1. wurtzite AlN (P63mc), Hf on Al's site next to Mg on Al's site, charge 0: r2SCAN meta-GGA Bader atomic charge at a single Al site (distance to defect centre: 3.7 Å) 2.40 e, average Bader charge of 2 Al atoms 4.1 Å from the defect center 2.40 e, Bader atomic charge at a single N site (distance to defect centre: 4.3 Å) -2.40 e, average Bader charge of 2 Al atoms 4.3 Å from the defect center 2.40 e
2. hydroxylated α-Al2O3(0001) termination with 15.3 μ-OH/nm², Al atom (bonded to 3 H and N, and to O of the surface) of intact adsorbed AlH3(NMe3), coverage 0.73 per nm²: r²SCAN on r²SCAN+rVV10 geometries Bader charge on Al in the ground state 2.29 e, q_Bader(Al) with the core hole (hole charge included) 2.31 e, Bader electron gain ΔN of the adsorbate in response to core ionization (overestimates the transferred charge) 0.20